{"compound": "zinc-blende GaSb", "space_group": "F-43m", "method": "PBEsol", "average volume per atom [Å³/atom]": 28.6}
{"compound": "BaSrTiPbO6", "space_group": "Pmm2", "system": "+2.4% biaxial strain in the (001) plane", "method": "PBE", "average volume per atom [Å³/atom]": 15.0}
{"compound": "AlGeN2", "space_group": "P63/mmc", "method": "PBEsol", "average volume per atom [Å³/atom]": 11.0}
{"compound": "In5BN6", "space_group": "R3", "method": "PBEsol", "average volume per atom [Å³/atom]": 13.3}
{"compound": "AlInCu2S4", "space_group": "I-4", "method": "SevenNet-l3i5+D3(BJ) (machine-learned potential)", "average volume per atom [Å³/atom]": 19.4}
{"compound": "CuK2Cl4", "space_group": "P4/mmm", "method": "PET-OMat-S+D3(BJ) (machine-learned potential)", "remark": "not the ground state", "average volume per atom [Å³/atom]": 28.4}
{"compound": "AlIn3P3As", "space_group": "Amm2", "method": "PET-OMat-S (machine-learned potential)", "average volume per atom [Å³/atom]": 20.7}
{"compound": "GeBi2Sb2Te7", "space_group": "P3m1", "system": "+1% (0001) biaxial strain", "method": "rev-vdW-DF2", "average volume per atom [Å³/atom]": 32.8}
{"compound": "L10 AlMn", "method": "PBEsol", "average volume per atom [Å³/atom]": 12.8}
{"compound": "MnCrSi2", "space_group": "P21", "system": "+2% [010] uniaxial strain", "method": "SevenNet-l3i5 (machine-learned potential)", "average volume per atom [Å³/atom]": 11.9}
{"compound": "GaSc3Y2N6", "space_group": "Cm", "method": "MACE-MPA-0+D3(BJ) (machine-learned potential)", "average volume per atom [Å³/atom]": 12.1}
{"compound": "Nb7Zr", "space_group": "P2/m", "system": "-1.5% (100) biaxial strain", "method": "SevenNet-0 (machine-learned potential)", "average volume per atom [Å³/atom]": 18.6}